First-principles data

freestanding ZrO2 membrane with (001) faces and 6 cation layers, derived from the tetragonal P42/nmc polymorph, indexed in a 3.6 × 3.6 × 5.2 Å basis, double-sided NH3 adsorption, 2 per side per 26 Å² cell | r2SCAN+rVV10 (remark: not checked against measurements; it may have no barrier to the lower form; only metastable) | mean bond length of NH3 bound to 1 cation (at the surface) 2.49 Å | mean Bader charge of NH3 bound to 1 cation (at the surface) 0.01 e | mean bond length of O bound to 2 cations (at the surface) 2.05 Å | mean Bader charge of O bound to 2 cations (at the surface) -1.31 e | mean bond length of O bound to 3 cations (at the surface) 2.16 Å | mean Bader charge of O bound to 3 cations (at the surface) -1.35 e